[WC] Ti2TaMo3 (space group No. 35): density of states within about 0.2 eV of the Fermi level = 1.233 states/eV per atom
[HSE06] CaAu2Ge2 (space group I4/mmm): density of states within about 0.2 eV of the Fermi level = 0.257 states/eV per atom
[HSE06] hexagonal CoNiP (remark: doubtful: the k-mesh, or the interpolation on it, may be too coarse): density of states within about 0.2 eV of the Fermi level = 0.258 states/eV per atom
[PBEsol] Ta3V (space group No. 63): density of states within about 0.2 eV of the Fermi level = 1.434 states/eV per atom
[PBEsol] millerite (NiS) (space group R3m): density of states within about 0.2 eV of the Fermi level = 0.476 states/eV per atom, shear modulus (Hill average) = 69.25 GPa, Young's modulus (Hill average) = 179.2 GPa, elastic constant C11 = 248.4 GPa, elastic constant C12 = 83.88 GPa, elastic constant C13 = 97.53 GPa
[r2SCAN] Ru2CuAl3 (space group No. 123): density of states within about 0.2 eV of the Fermi level = 0.315 states/eV per atom, Drude plasma energy (mean over directions) = 5.249 eV, Drude plasma energy (in the basal plane) = 5.774 eV, Drude plasma energy (along c) = 3.996 eV, resistivity times mean free path, ρλ (mean over directions) = 13.28 10⁻¹⁶ Ω m², resistivity times mean free path, ρλ (in the basal plane) = 10.96 10⁻¹⁶ Ω m²
[OFR2] InAlPSb (space group P21/m): density of states within about 0.2 eV of the Fermi level = 0.303 states/eV per atom
[rSCAN] SrNiBr6 (space group No. 166): density of states within about 0.2 eV of the Fermi level = 0.240 states/eV per atom
[r2SCAN] Au2Zn3 (space group No. 166): density of states within about 0.2 eV of the Fermi level = 0.203 states/eV per atom
[LDA] TiV4W (space group F-43m), +2% biaxial strain in the (001) plane: density of states within about 0.2 eV of the Fermi level = 1.398 states/eV per atom, energy relative to the unstrained cell = 7.623 meV/atom, mean in-plane stress, positive in tension = 4.545 GPa
[LAK] AlB2-type ZrB2 (space group P6/mmm), -1.6% uniaxial strain along [1-100]: density of states within about 0.2 eV of the Fermi level = 0.095 states/eV per atom, energy relative to the unstrained cell = 4.826 meV/atom, uniaxial stress, positive in tension = -9.271 GPa
[PBEsol] TaHfMo2P4 (space group Pmm2): density of states within about 0.2 eV of the Fermi level = 0.354 states/eV per atom, shear modulus (Hill average) = 127.5 GPa, Young's modulus (Hill average) = 316.4 GPa, Poisson's ratio (Hill average) = 0.241, longitudinal speed of sound in a polycrystal = 6.367 km/s, transverse speed of sound in a polycrystal = 3.722 km/s
[r2SCAN+D3(BJ)-ATM] AuAg3 (space group No. 139), -3% biaxial strain in the (001) plane, other dimensions held: density of states within about 0.2 eV of the Fermi level = 0.238 states/eV per atom, mean Fermi velocity = 13.83 10⁵ m/s, energy relative to the unstrained cell = 27.87 meV/atom, mean in-plane stress, positive in tension = -9.452 GPa
[HSE06] Ti6CSb2 (space group No. 189): density of states within about 0.2 eV of the Fermi level = 0.536 states/eV per atom
[r2SCAN] Mo2Si (space group No. 189): density of states within about 0.2 eV of the Fermi level = 0.564 states/eV per atom
[r2SCAN] Ga2TeSe (space group No. 166): density of states within about 0.2 eV of the Fermi level = 0.408 states/eV per atom, mean Fermi velocity = 9.361 10⁵ m/s, Drude plasma energy (in the basal plane) = 7.390 eV, Drude plasma energy (along c) = 7.283 eV, resistivity times mean free path, ρλ (in the basal plane) = 10.04 10⁻¹⁶ Ω m², resistivity times mean free path, ρλ (along c) = 10.42 10⁻¹⁶ Ω m²
[LDA] Y4AsP2Te (space group No. 65): density of states within about 0.2 eV of the Fermi level = 0.227 states/eV per atom
[r2SCAN+rVV10] MnCoP4 (space group No. 10), on the lattice of MnRuP4: density of states within about 0.2 eV of the Fermi level = 0.173 states/eV per atom, spin polarisation near the Fermi level = -51.13 %, largest spin moment on one atom = 0.823 μB
[LDA+U] Gd2MnFe2 (space group No. 71): density of states within about 0.2 eV of the Fermi level = 1.073 states/eV per atom, spin polarisation near the Fermi level = 2.49 %, largest spin moment on one atom = 7.007 μB
[LDA] Ba2TiCuN (space group No. 123): density of states within about 0.2 eV of the Fermi level = 0.916 states/eV per atom
[WC] Ta3WSi2 (space group No. 42): density of states within about 0.2 eV of the Fermi level = 0.734 states/eV per atom
[PBEsol+SOC] MoFe2Ni (space group No. 123), at 2.5 GPa (remark: doubtful): density of states within about 0.2 eV of the Fermi level = 0.730 states/eV per atom, largest spin moment on one atom = 1.235 μB, largest orbital moment on one atom, in size = 0.041 μB
[BEEF-vdW] LaAgGa2Al (space group Imm2): density of states within about 0.2 eV of the Fermi level = 0.286 states/eV per atom
[rev-vdW-DF2] Zn7P (space group Fm-3m), on the lattice of Cu7P: density of states within about 0.2 eV of the Fermi level = 0.258 states/eV per atom